Compound, Case, Theory, Remark, Result
Σ13(320) symmetric tilt boundary about [001] in face-centered cubic silver, -, LAK + Landauer transport, the same calculation in r2SCAN missed its lab check, resistance-area product 0.113 fΩ m²; mean probability of electron backscattering at the interface 9.23 %; ballistic Landauer conductance per unit area 0.8167 ×10¹⁵ S/m²
Σ57 (227)[1-10] symmetric tilt grain boundary in fcc Al, -, LAK + Landauer transport, the same calculation in r2SCAN missed its lab check, resistance-area product 0.318 fΩ m²; mean probability of electron backscattering at the interface 31.1 %; ballistic Landauer conductance per unit area 0.9759 ×10¹⁵ S/m²
MnP-type NiSi(010)/7 S atoms per nm²/MnP-type NiSi(010) junction, "stack given from the bottom upwards, close-packed rows aligned", LAK + Landauer transport, the same calculation in r2SCAN missed its lab check on sharp joins of pure metals; an idealized interface, resistance-area product 3.17 fΩ m²; mean probability of electron backscattering at the interface 63.7 %; ballistic Landauer conductance per unit area 0.2011 ×10¹⁵ S/m²
Σ33 (714)[11-2] symmetric tilt grain boundary in rock-salt TiN, -, LAK + Landauer transport, the same calculation in r2SCAN missed its lab check on pure metals' clean boundaries, resistance-area product 1.19 fΩ m²; mean probability of electron backscattering at the interface 59.6 %; ballistic Landauer conductance per unit area 0.5032 ×10¹⁵ S/m²
(111)-oriented fcc Cu/fcc Ir bimetallic interface, "stacking from bottom to top, 13:12 coincidence cell, strain ≤ 1.7%, close-packed rows rotated by 16° from one crystal to the next", PBEsol + Landauer transport, the same calculation in r2SCAN missed its lab check; an idealized interface, resistance-area product 0.488 fΩ m²; R̄ (incident from bottom Cu) 24.3 %; mean electron reflectivity seen from the upper Ir 57.7 %; ballistic Landauer conductance per unit area 0.8400 ×10¹⁵ S/m²
the Σ49 (9-14)[11-2] symmetric tilt grain boundary in bcc Mo, -, LAK + Landauer transport, the same calculation in r2SCAN missed its lab check, resistance-area product 0.901 fΩ m²; mean probability of electron backscattering at the interface 51.4 %; ballistic Landauer conductance per unit area 0.5705 ×10¹⁵ S/m²
intrinsic stacking fault on (1 1 1) with displacement vector 1/6[1 1 -2] in fcc Ir, -, r²SCAN + Landauer transport, this method missed its lab check, resistance-area product 0.134 fΩ m²; mean probability of electron backscattering at the interface 20.3 %; ballistic Landauer conductance per unit area 1.510 ×10¹⁵ S/m²
Σ31 (651)[-111] symmetric tilt grain boundary in bcc Ta, -, r²SCAN + Landauer transport, this method missed its lab check; may depend on the cell's size, resistance-area product 0.526 fΩ m²; mean probability of electron backscattering at the interface 47.4 %; ballistic Landauer conductance per unit area 0.9018 ×10¹⁵ S/m²
Σ33 (554)[1-10] symmetric tilt grain boundary in bcc W, -, PBEsol + Landauer transport, the same calculation in r2SCAN missed its lab check, resistance-area product 1.44 fΩ m²; mean probability of electron backscattering at the interface 57.2 %; ballistic Landauer conductance per unit area 0.3974 ×10¹⁵ S/m²
stack of fcc aluminum (111) topped by WSi2 (110) in its C11b phase, "stacking from bottom to top, 7:3 coincidence cell, strain ≤ 2.6%, close-packed rows rotated by 19° from one crystal to the next", r²SCAN + Landauer transport, "this method missed its lab check on sharp joins of pure metals; an idealized interface; sensitive to the cell, as the crystal has few channels", resistance-area product 6.93 fΩ m²; R̄ (incident from bottom Al) 93.1 %; averaged electron reflection probability from the overlying WSi2 side 32.3 %; ballistic Landauer conductance per unit area 0.09058 ×10¹⁵ S/m²
the asymmetric 43.2° grain boundary (5 -8 4)/(-10 -2 1) (Σ35) in L12 Al3Sc, -, LAK + Landauer transport, the same calculation in r2SCAN missed its lab check on pure metals' clean boundaries; a form of nearly equal energy has another resistance, resistance-area product 1.87 fΩ m²; average reflection probability R for electrons incident from the (5 -8 4) grain 50.7 %; average reflection probability R for electrons incident from the (-10 -2 1) grain 52.5 %; ballistic Landauer conductance per unit area 0.2764 ×10¹⁵ S/m²
Σ43 (556)[1-10] symmetric tilt grain boundary in bcc Nb, -, PBEsol + Landauer transport, the same calculation in r2SCAN missed its lab check; a lower structure may exist, resistance-area product 0.465 fΩ m²; mean probability of electron backscattering at the interface 46.8 %; ballistic Landauer conductance per unit area 1.006 ×10¹⁵ S/m²